Computed values

Q: What does DFT (r2SCAN) give for the antipolar Pbca phase of Hf<sub>0.5</sub>Zr<sub>0.5</sub>O<sub>2</sub> with 18.8% Ce substitution on the cation sublattice (zero external stress, random alloy modelled by one Hf<sub>13</sub>Zr<sub>13</sub>Ce<sub>6</sub>O<sub>64</sub> SQS)?
A: The shortest edge of the pseudocubic cell is 5.123 Å, the middle edge of the pseudocubic cell is 5.162 Å and the longest edge of the pseudocubic cell is 5.301 Å.